{"compound": "MgHfCo2", "space_group": "P4/mmm, #123", "method": "DFT-r2SCAN", "Drude plasma frequency [eV]": 3.68, "rms band velocity at the Fermi level [×10⁵ m/s]": 5.19, "interconnect figure of merit ρλ [×10⁻¹⁶ Ω m²]": 19.3, "minimum unscreened plasma frequency [eV]": 2.48, "maximum Drude plasma frequency [eV]": 4.15, "ρ_0λ along the best axis [×10⁻¹⁶ Ω m²]": 15.3}
{"compound": "Ga3Te3I", "space_group": "Pnma, #62", "method": "r²SCAN+rVV10", "avg. Bader charge (Ga) [e]": 0.58, "avg. Bader charge (Te) [e]": -0.43, "avg. Bader charge (I) [e]": -0.44}